DFT results

| compound | space group | system | theory | result |
|---|---|---|---|---|
| 1T-palladium diselenide | - | - | r²SCAN+D3(BJ) | D(E) averaged from about 0.4 eV below to about 0.4 eV above EF 0.370 states/eV per atom; G_VRH 23.95 GPa; isotropic Young's modulus in the Voigt–Reuss–Hill (VRH) scheme 63.60 GPa; elastic tensor component C11 147.9 GPa; elastic tensor component C12 58.50 GPa; elastic tensor component C13 38.75 GPa |
| Gd4BiSbO4 | Pmmn | 2/2 superlattice | SOGGA | D(E) averaged from about 0.4 eV below to about 0.4 eV above EF 0.137 states/eV per atom; degree of spin polarisation around EF -9.04 %; highest spin magnetic moment among all atomic sites 6.771 Bohr magnetons |
| VNiGe | P-6m2 | - | OFR2 | D(E) averaged from about 0.4 eV below to about 0.4 eV above EF 1.044 states/eV per atom |
| YNiCuZn | R3m | - | r²SCAN | D(E) averaged from about 0.4 eV below to about 0.4 eV above EF 0.544 states/eV per atom |
| Pt2In3 | P-3m1 | - | v2-sregTM | D(E) averaged from about 0.4 eV below to about 0.4 eV above EF 0.251 states/eV per atom |
| VZnGa2 | I-4m2 | - | GGA-PBEsol | D(E) averaged from about 0.4 eV below to about 0.4 eV above EF 0.539 states/eV per atom |
| CrB-type YGe | - | - | r²SCAN | D(E) averaged from about 0.4 eV below to about 0.4 eV above EF 0.467 states/eV per atom |
| Zr2Ta2Pt4SiGe3 | P1 | 2/2 superlattice | r²SCAN | D(E) averaged from about 0.4 eV below to about 0.4 eV above EF 0.462 states/eV per atom |
| CrIrCo | P21/m | - | GGA-PBEsol | D(E) averaged from about 0.4 eV below to about 0.4 eV above EF 1.018 states/eV per atom |
| TiCrMn | I4mm | - | HSE | D(E) averaged from about 0.4 eV below to about 0.4 eV above EF 0.462 states/eV per atom; G_VRH 124.6 GPa; isotropic Young's modulus in the Voigt–Reuss–Hill (VRH) scheme 315.8 GPa; elastic tensor component C11 446.7 GPa; elastic tensor component C12 110.6 GPa; elastic tensor component C13 130.6 GPa |
| TaPt2Ni | I4/mmm | - | r²SCAN | D(E) averaged from about 0.4 eV below to about 0.4 eV above EF 0.463 states/eV per atom |
| TiNi4 | R-3m | - | HISS | D(E) averaged from about 0.4 eV below to about 0.4 eV above EF 0.471 states/eV per atom; degree of spin polarisation around EF -19.13 %; highest spin magnetic moment among all atomic sites 1.094 Bohr magnetons |